DFT results

layered hexagonal (held flat) GaN with Y on 8.33% of the cation sites (clamped to the wurtzite phase's (0001) plane at +1% biaxial strain, one quasi-random Ga44Y4N48 cell) was studied in r²SCAN+rVV10, where its mean net Bader charge of Ga equals 1.69 e, its mean net Bader charge of Y equals 2.00 e and its mean net Bader charge of N equals -1.71 e.